{"compound": "Cs2PdBr5", "space_group": "I4/mmm", "system": "element: Br", "method": "r2SCAN", "principal EFG component V_zz at Br [10²¹ V/m²]": 54.13, "Br quadrupolar asymmetry parameter η_Q": 0.00, "⁷⁹Br nuclear quadrupole coupling constant [MHz]": 404.0, "ν_NQR(⁷⁹Br) [MHz]": 202.0}